Calculated properties

crystal; space group; system; method; result; expt.
manganese uranate; Imma; -; r2SCAN+rVV10; "crystal density 7.89 g cm⁻³; E_hull (compound itself excluded from the hull) 18 meV/atom; atomization energy per atom 6.40 eV/atom"; density 7.54 g/cm³ (X-ray density)
SrCo₃Ga₂; P6/mmm; nonmagnetic calculation; DFT (r2SCAN); "crystal density 7.30 g cm⁻³; atomization energy per atom 3.56 eV/atom; density of states at the Fermi level 1.06 per eV per atom"; -
Zr5Sn3H; P63/mcm; -; DFT (r2SCAN); "crystal density 7.46 g cm⁻³; E_hull (compound itself excluded from the hull) 34 meV/atom; atomization energy per atom 5.11 eV/atom; density of states at the Fermi level 0.70 per eV per atom"; -
Ge₂AsTe; R3̄m; -; r2SCAN+rVV10; "crystal density 5.69 g cm⁻³; atomization energy per atom 3.44 eV/atom; density of states at the Fermi level 0.074 per eV per atom"; -